Calculations on the reaction O-Co(iPr-amd)* + H2O + H2O → O-Co(OH)* + HiPr-amd + H2O (co-reactant's ligand exchange; following O-H* + Co(iPr-amd)2 → O-Co(iPr-amd)* + HiPr-amd; the grafted Co is bonded to one O and one OH of the surface; iPr-amd = N,N'-diisopropylacetamidinato) on hydroxylated α-cristobalite SiO2(101) with 4.9 single silanols per nm² (surface cell area 1.63 nm²) with r²SCAN+rVV10 (remark: the reference surface isn't in its lowest form; the reference surface relaxed to a lower form) yield a Co-N distance at the transition state (a bond that the reaction breaks, longer of two) of 2.48 Å and a lower bound on the transition state's imaginary frequency of 973 cm-1.